| formula | space group | case | method | remark | result | measured |
|---|---|---|---|---|---|---|
| RuCoNi2 | R-3m | (10-10)-oriented surface, 5.1 Å slab | optPBE-vdW | doubtful: it includes the strain energy of another functional's geometry | surface energy 2.42 J/m² | - |
| gallium(II) sulfide | C2/m | - | HSE06+D3(BJ) | - | calculated band gap 2.41 eV | GaS (phase not stated): band gap = 2.5 eV (indirect, bulk) |
| Sc3Zr3MnBiSb | P-6 | - | DFT (PBEsol) | doubtful: it relaxed to a cell whose proportions differ from the given one's by over 8% | net magnetic moment 0.11 μB per atom | - |
| MgPtPdAg | Pmmm | neutral magnesium antisite on the palladium site, supercell of 32 atoms | DFT (PBEsol) | - | density of states within about 0.4 eV of the Fermi level 0.349 states/eV per atom | - |
| Ba2Au3Ga4Ge | P-4m2 | - | r²SCAN+SOC | - | density of states within about 0.4 eV of the Fermi level 0.467 states/eV per atom | - |
| La2CrO6 | C2/c | (001)-oriented surface, 16.0 Å slab | HSE06 hybrid DFT | - | mean distance to the nearest neighbour 1.933 Å; distance between the film's outermost nuclei 14.93 Å; shortest distance between two atoms 1.610 Å | - |
| Y5NiSe4 | I4/m | sulfur at the selenium position, substitution level 1/12 | r2SCAN meta-GGA | - | substitution energy -0.41 eV | - |
| Sc2SiTe | R-3m | (10-10)-oriented surface, 5.7 Å slab | HSE06 hybrid DFT | - | work function 3.28 eV | - |
| MgLa3In12 | P4/mmm | barium at the lanthanum position (site 1 of 2), substitution level 1/6 | r2SCAN meta-GGA | - | lattice constant a 4.791 Å; lattice constant c 18.66 Å; mean distance from the doped site to its 12 nearest neighbours 3.445 Å; change in volume per atom 1.577 % | - |
| Pd3C | P6_322 | - | DFT (PBEsol) | - | bulk modulus 213 GPa | - |
| Cs3SnPSe7 | P-1 | neutral cesium vacancy (9-fold site), 24-atom supercell, elemental reference states | DFT (PBEsol) | - | formation energy 3.60 eV | - |
| BaNiSi | P4/nmm | (100)-oriented surface, 10.0 Å slab | WC | doubtful: it includes the strain energy of another functional's geometry | surface energy 0.80 J/m² | - |
| Ti4AlC2S | P-6m2 | - | r2SCAN meta-GGA | - | volume 13.2 Å³ per atom | - |
| Zn6S5Se | Pm | neutral sulfur vacancy (site 4 of 5), supercell of 24 atoms | HISS | - | calculated widest gap near the Fermi level 2.279 eV; calculated gap between filled and empty levels 2.279 eV | - |
| ScHfPd6 | P4/mmm | nickel at the palladium position (next to 4 Hf and 8 Pd), substitution level 1/24 | r2SCAN meta-GGA | doubtful: the average over energy may be far from the value at the Fermi level itself, and can even change the other way | density of states within about 0.4 eV of the Fermi level 0.347 states/eV per atom | - |
| Sr3InO | Pm-3m | cadmium at the indium position, substitution level 1/8 | PET-OMat-S (machine-learned potential) | - | substitution energy 0.54 eV | - |
| KCrSeTe | R3m | - | DFT (PBEsol) | - | elastic constant C33 67.21 GPa; elastic constant C44 23.64 GPa; largest spin moment on one atom 3.034 μB; Poisson's ratio (Hill average) 0.256; longitudinal speed of sound in a polycrystal 3.927 km/s; transverse speed of sound in a polycrystal 2.248 km/s | - |
| TiVFeCo | F-43m | neutral V-on-Ti antisite, 32-atom cell | DFT (PBEsol) | - | density of states within about 0.4 eV of the Fermi level 1.121 states/eV per atom; spin polarisation near the Fermi level 38.41 %; net spin moment of the cell 14.75 μB; largest spin moment on one atom 1.075 μB | - |
| ZrCo2Ni4 | I4/mmm | - | DFT (PBEsol) | - | lattice constant a 5.990 Å; lattice constant c 4.608 Å; density 8.916 g/cm³; mean distance to the nearest neighbour 2.366 Å; shortest distance between two atoms 2.304 Å | - |
| Ta2Au | Fmmm | (010) surface, 10.6 Å film | r²SCAN+D3(BJ)-ATM+SOC | - | work function 4.54 eV | - |
| Ca3MgO4 | Pmmm | neutral oxygen vacancy (site 3 of 3), 32-atom supercell, elemental reference states | HSE06 hybrid DFT | doubtful: it includes the strain energy of another functional's geometry | formation energy 6.63 eV | - |
| ZrV2SnSe8 | P2/m | Hf substituting for V (site 1 of 2), 1 in 4 | rVV10 | - | density of states within about 0.4 eV of the Fermi level 0.498 states/eV per atom; spin polarisation near the Fermi level 53.15 %; net spin moment of the cell 2.771 μB; largest spin moment on one atom 1.344 μB | - |
| FePdSb4 | P21/c | (001) surface, 12.8 Å film | r²SCAN+rVV10 | doubtful: it includes the strain energy of another functional's geometry | surface energy 0.65 J/m² | - |
| MnVP2O8F2 | P-1 | neutral oxygen self-interstitial, 28-atom supercell, elemental reference states | HSE06 hybrid DFT | - | formation energy 2.18 eV | - |